Computed values

r2SCAN+rVV10 predicts that KBr2Cl (P2/m) has a static dielectric constant κ of 50. GW (G0W0@r2SCAN) gives NaNb2O4Br3 (Cmm2, No. 35) (start: r²SCAN) a calculated Eg of 3.0 eV.